compound  symmetry  system  lab value  functional  result
Nb-In compound Nb13In3  Fm-3  (312) facet  -  DFT (r2SCAN)  work function φ 3.79 eV
half-Heusler SnRhTa  -  -  -  DFT (r2SCAN)  density ρ 11.47 g/cm^3; energy above the lowest-energy combination of other phases -109 meV/atom; atomisation energy per atom 6.03 eV atom⁻¹
Ag2HfTe3  C2/m  -  -  r²SCAN, harmonic  lowest zone-center optical phonon frequency from r2SCAN (imaginary modes shown as negative) 26 cm⁻¹; largest vibrational wavenumber at the Brillouin-zone centre (r2SCAN, LO shift omitted) 182 cm⁻¹; r2SCAN minimum phonon frequency ω_min over cell-doubling modes (< 0 if imaginary) 14 cm⁻¹; largest-magnitude imaginary frequency in the r2SCAN phonon spectrum (shown as negative, 0 if none) 0 cm⁻¹; maximum phonon frequency (r2SCAN) 188 cm⁻¹; average phonon frequency ⟨ω⟩ calculated with r2SCAN 102 cm⁻¹
Mg2Ca2As2O  I4/mmm  -  -  r²SCAN, averaged at 300 K, over all directions  avg. mh* 0.57 m0
magnesium manganese tin oxide MgMn2SnO6  R3  start: HSE06  -  spin-polarised G₀W₀@HSE06  onset of empty d states above EC in HSE06-based G0W0 0.00 eV
barium dysprosium sulfide BaDy2S4  I41/amd  -  BaDy2S4 (CaFe2O4 type, Pnma): density = 5.48 g/cm³ (X-ray density)  hybrid DFT (HSE06)  density ρ 5.04 g/cm^3; energy above the lowest-energy combination of other phases 102 meV/atom
magnesium zinc selenide MgZn7Se8  C2  -  -  r²SCAN, harmonic  maximum phonon frequency (r2SCAN) 310 cm⁻¹; r2SCAN minimum phonon frequency ω_min over cell-doubling modes (< 0 if imaginary) 32 cm⁻¹; r2SCAN upper-to-lower edge frequency ratio of the lowest phonon band gap (1 if no gap) 1.208
Mg3MnSe4  P-43m  (100) surface  -  r²SCAN+rVV10  specific surface energy 0.92 J m⁻²
zirconium telluride Zr3Te2  I4/mmm  (001) facet  -  r²SCAN+rVV10  specific surface energy 0.23 J m⁻²
cadmium indium oxide CdIn5O8  F-43m  -  -  DFT (r2SCAN)  compression modulus 146 GPa
Sc4CP2  Pbam  -  -  DFT (r2SCAN)  formation enthalpy -1.23 eV atom⁻¹
Cd5SeS4  R3m  -  -  perturbation theory (r²SCAN)  optical dielectric constant (AMSET input) 5.7
Sc3PS2  Immm  -  -  DFT (r2SCAN)  unscreened plasma frequency ωp from the r²SCAN functional 5.17 eV; line resistivity at 8 nm linewidth and 300 K (square cross-section, r2SCAN) 24.6 μΩ-cm; phonon-limited resistivity at 77 K from the Ziman formula (r2SCAN) 1.93 μΩ-cm; τ_Drude (300 K, r2SCAN) 9.7 fs; temperature coefficient of the phonon-limited resistivity at room temperature 0.388 % per K; ratio of the largest to the smallest principal resistivity calculated with r2SCAN 1.50
GaSiO3  I41/a  -  -  DFT (r2SCAN)  density ρ 3.07 g/cm^3; energy above the lowest-energy combination of other phases 133 meV/atom; atomisation energy per atom 5.59 eV atom⁻¹
Y-Ni-Pb compound Y12Ni6Pb  Im-3  (110) facet  -  DFT (r2SCAN)  specific surface energy 1.14 J m⁻²
Zr8C4N3  C2/m  -  -  r²SCAN+rVV10  photon-energy span of the hyperbolic band 0.00 eV; metric chroma (C*) 14; L* 73; a* (+ red, − green) 2; CIE b* 13; minimum plasma energy over polarizations 3.42 eV